compound & symmetry & method & theoretical VBM–CBM gap [eV] \\
\hline
Ca$_3$Ga$_2$Ge$_4$O$_{14}$ (calcium gallogermanate) & C2 & HSE & 5.08 \\